First-principles data

V_O + S near the interface of a-SiO$_2$ on a-InGaZnO$_4$, d$_{int}$ = 1.6 Å (in a-SiO$_2$, from interface #1); HSE06 (remark: one site in one model; this method missed its lab check); isotropic S-33 hyperfine coupling of the atom with the most spin (charge state +1) 23.8 MHz